Simulation summary

Formula & Symmetry & Case & Theory & Remark & Result & expt. \\
\hline
orthorhombic ZnSiN2 & Pna21 & - & AM05 & - & calculated width of the largest electronic gap close to E$_F$ 3.410 eV; calculated E$_{gap}$ (HOMO-LUMO) 3.410 eV & - \\
SnGe$_3$Te$_4$ & R3m & neutral Ge vacancy, 32-atom host supercell & HSE06 & - & calculated width of the largest electronic gap close to E$_F$ 0.442 eV; calculated E$_{gap}$ (HOMO-LUMO) 0.000 eV & - \\
MgZn3Si2O8 & Imm2 & Al substituting for Mg, 1 in 4 & r2SCAN+D3(BJ) & - & calculated width of the largest electronic gap close to E$_F$ 3.001 eV; calculated E$_{gap}$ (HOMO-LUMO) 0.000 eV & - \\
chalcopyrite MgSiP2 & I-42d & Ca substituting for Mg, 1 in 10 & HSE06 & - & calculated width of the largest electronic gap close to E$_F$ 1.995 eV; calculated E$_{gap}$ (HOMO-LUMO) 1.995 eV & undoped MgSiP2 (chalcopyrite, I-42d): band gap 2.03 eV (298 K, pseudodirect, E perpendicular to c, photoconductivity) \\
PdSr$_2$TeO$_6$ & C2/m & Se substitutional on Te, 25% Se-doped & SCAN0 & - & calculated width of the largest electronic gap close to E$_F$ 3.966 eV; calculated E$_{gap}$ (HOMO-LUMO) 3.966 eV & - \\
Cu$_2$MgGeSe$_4$ & I$\bar{4}$2m & neutral Cu vacancy, 32-atom host supercell & PBEsol & - & calculated width of the largest electronic gap close to E$_F$ 0.350 eV; calculated E$_{gap}$ (HOMO-LUMO) 0.000 eV & - \\
InHg$_2$CuS$_4$ & Pmn2$_1$ & Zn substitutional on Cu, substituted fraction x = 1/4 & HSE06 & - & calculated width of the largest electronic gap close to E$_F$ 0.679 eV; calculated E$_{gap}$ (HOMO-LUMO) 0.000 eV & - \\
Al$_4$Ga$_3$InAs$_8$ & Cm & Se substitutional on As (site 5 of 8), substituted fraction x = 1/24 & HSE06 & doubtful & calculated width of the largest electronic gap close to E$_F$ 1.204 eV & - \\
CuSrO$_6$I & P312 & neutral I interstitial, 27-atom host supercell & r2SCAN+D3(BJ)-ATM & - & calculated width of the largest electronic gap close to E$_F$ 1.252 eV; calculated E$_{gap}$ (HOMO-LUMO) 1.252 eV & - \\
SnZrRa$_2$O$_6$ & Fm$\bar{3}$m & - & HSE06 & - & calculated width of the largest electronic gap close to E$_F$ 5.566 eV; calculated E$_{gap}$ (HOMO-LUMO) 5.566 eV & - \\
wolframite-type TaScO$_4$ & - & Lu substitutional on Sc, substituted fraction x = 1/4 & r2SCAN & - & calculated width of the largest electronic gap close to E$_F$ 4.654 eV; calculated E$_{gap}$ (HOMO-LUMO) 4.654 eV & - \\
B$_6$P$_5$Sb & Cm & neutral Sb-on-P antisite (site 4 of 5), 48-atom host supercell & PBEsol & doubtful: the cell isn't fully relaxed & calculated width of the largest electronic gap close to E$_F$ 0.427 eV; calculated E$_{gap}$ (HOMO-LUMO) 0.427 eV & - \\